DFT results

orthorhombic ZnCuCoMg (No. 47) by RPA@r²SCAN -> energy of formation 0.02 eV/atom
tetragonal Al2AgLiSe4 (No. 121) by r²SCAN -> mean electron mass 0.22 m_e
orthorhombic Al6Rh2CuCo2Ru (No. 25) by PBEsol -> energy of formation -0.72 eV/atom
orthorhombic Al2CoCu2Nb (No. 51), cell parameters taken from NbRu2CoAl2 by PBEsol -> bulk modulus 139 GPa
monoclinic CdZnMg4O6 (No. 5), [010] axis strained uniaxially by -1% by PET-MAD-S 1.6 (machine-learned potential) -> energy relative to the unstrained cell 0.740 meV/atom, uniaxial stress, positive in tension -2.462 GPa
trigonal Cu7MgS5Se3 (No. 156) by r²SCAN -> energy of formation -0.36 eV/atom
triclinic ordered Si0.375Ge0.625O2 (No. 1), at 6 GPa by HSE12 -> calculated band gap 6.74 eV
In8AlGaP6As4 (C2) by PBEsol -> calculated smallest direct gap 0.341 eV